compound, space group, method, result
cubic Br₆Cs₂Po, No. 225, r²SCAN+rVV10 shifted to the HSE06 gap, "E_onset (direct absorption, α = 10/μm) 3.58 eV; direct contribution to the absorption coefficient at 589 nm 0.00 per μm; ideal PCE at 0.5 μm absorber thickness (direct transitions only) 1.4 %"
orthorhombic As₃TeY₄, No. 47, r²SCAN+rVV10, partial DOS of Y 4d states at EF per eV and Y atom 0.38; partial DOS of As 4s states at EF per eV and As atom 0.002; partial DOS of As 4p states at EF per eV and As atom 0.063; partial DOS of Te 5s states at EF per eV and Te atom 0.002; partial DOS of Te 5p states at EF per eV and Te atom 0.064
tetragonal Ga₂BiAs (gallium bismuth arsenide), No. 122, r²SCAN+rVV10, C11 89.9 GPa; C12 40.4 GPa; C13 41.8 GPa; C33 88.0 GPa; C44 45.3 GPa; C66 43.7 GPa
hexagonal Zr-Mn-Fe compound Zr₂MnFe₃, No. 194, DFT (r2SCAN), ε2 at 0.5 eV excluding the intraband (Drude) term 52; ε2 at 0.75 eV excluding the intraband (Drude) term 60; ε2 at 1 eV excluding the intraband (Drude) term 36; ε2 at 1.25 eV excluding the intraband (Drude) term 34; ε2 at 1.5 eV excluding the intraband (Drude) term 34; ε2 at 2 eV excluding the intraband (Drude) term 28
monoclinic Ca-Zn-Ga compound Ca₂ZnGa₂, No. 12, DFT (r2SCAN), n(Zn 3d) per atom summed over filled states 10; band center ε_3d − EF of occupied Zn states -7.32 eV; n(Ga 4s) per atom summed over filled states 1.5; band center ε_4s − EF of occupied Ga states -6.05 eV; n(Ga 4p) per atom summed over filled states 3.1; band center ε_4p − EF of occupied Ga states -1.79 eV
hexagonal Ca-Rh-Ga compound Ca₂RhGa₃, No. 194, DFT (r2SCAN), avg. Im ε_inter for λ from 800 to 2500 nm 28
monoclinic SSc₂Se₂, No. 12, DFT (r2SCAN), m* of holes at 7° from the normal to (001) 0.44 m_e; effective hole mass parallel to b 0.65 m_e; hole effective mass at 7° from the a axis 0.78 m_e
RuZn15, P-6m2, DFT (r2SCAN), E_f -0.04 eV per atom